Calculations on an O atom (in C3NiO3; bonded to C; O-C 1.16 Å; one of 2 alike) of the adsorbed product of the step Ni(CO)4 → Ni(CO)3* + CO* on pristine platinum (111) substrate (coverage 0.94 per nm²) with PBEsol ΔSCF on r2SCAN+rVV10 geometries (remark: not checked against measurements; the program warned about the relaxation's electronic state; the product may have lower forms) yield an O 1s binding energy shift relative to O bonded to C in gas-phase Ni(CO)<sub>4</sub> (work function of the adsorbate-free surface added) of -3.01 eV.